DFT results

CH3OH* → CH3O* + H* on ethylbenzene-precovered Ru(10-15) (1.8 molecules/nm²), 1.69 nm² cell, PhEt: ethylbenzene / harmonic transition-state theory on r2SCAN+rVV10//rev-vdW-DF2 (remark: the same calculation in rev-vdW-DF2 missed its lab check on clean surfaces' barriers; any barrier to entering the layer is left out) / log10 of the reaction probability per collision from the gas (300 °C, if the layer doesn't block it) 0.0